Crystal, System, Method, Remark, Electronic energy difference (singlet minus triplet) [eV]
gaseous TaCl, name: tantalum monochloride, PBE0-D3(BJ)//ωB97X-D3(BJ), "the singlet is spin-contaminated, so the true gap is probably about twice this; a ground state's spin is unsure", 0.21
gaseous NiCl2(py), name: dichloro(pyridine)nickel, r2SCAN-D4//ωB97X-D3(BJ), "the singlet is spin-contaminated, so the true gap is probably about twice this", 0.46
gaseous TaCl(OEt)⁻, "triplet, anion of: chloro(ethoxo)tantalum", PBE0-D3(BJ)//ωB97X-D3(BJ), "the singlet is spin-contaminated, so the true gap is probably about twice this; a ground state's spin is unsure", 0.22
gaseous MoCl4(PMe3)2, name: tetrachlorobis(trimethylphosphine)molybdenum, B2GP-PLYP-D3(BJ)//ωB97X-D3(BJ), "the singlet is spin-contaminated, so the true gap is probably about twice this", 0.41